Formula; Case; Method; Remark; Result
baddeleyite-type hafnium oxide; Al replacing Hf neighboring Ti replacing Hf, charge 0, spin 1/2, about C1 symmetry, nucleus: Hf with 7 O at 2.02 to 2.26 Å, 2.26 Å from the atom with the most spin; HSE06; a lower, rearranged state exists; "local spin population from Voronoi analysis -0.009 electrons; p-orbital spin population in the atom's PAW sphere -0.001 electrons; d contribution to the site's PAW-sphere spin magnetisation -0.009 electrons"
4H-silicon carbide; Ta replacing Si, 4H polytype, charge 0, spin 1/2, on the quasi-cubic site of Si, about C1 symmetry, nucleus: Ta with 5 C at 2.02 to 2.92 Å, part of the defect and with the most spin; r2SCAN on HSE06 geometries; not fully relaxed; local spin population from Voronoi analysis 0.577 electrons